Crystal  System  Theory  Remark  Average net charge from Bader analysis per added N atom coordinated by 3 Ge and located over 0.6 Å lower than at least one of them [e]  ⟨d(N–Ge)⟩ for added N with 3-fold Ge coordination and at least one bonded Ge more than 0.6 Å above it [angstrom]
bare buckled-dimer Ge(100), p(2×2) cell, following nitrogen adsorption to 12.5 × 10¹⁴ cm⁻²  1.28 nm² cell  r²SCAN+rVV10  a rebuilt layer, which a real surface needn't reach  -1.58  1.879